First-principles data

strontium hydride (P6₃/mmc) / r2SCAN / ratio of bulk modulus to shear modulus: 1.54 / longitudinal acoustic velocity: 4.63 km s⁻¹ / transverse wave speed cT: 2.73 km s⁻¹ / average speed of sound: 3.03 km s⁻¹ / Debye temperature (ΘD): 375 K / minimum lattice thermal conductivity κ_min: 0.97 W/mK
yttrium tantalum iridium antimonide YTaIr₂Sb₂ (Pmn2₁) / r2SCAN / ratio of bulk modulus to shear modulus: 2.12 / longitudinal acoustic velocity: 4.50 km s⁻¹ / transverse wave speed cT: 2.42 km s⁻¹ / average speed of sound: 2.70 km s⁻¹ / Debye temperature (ΘD): 289 K / minimum lattice thermal conductivity κ_min: 0.67 W/mK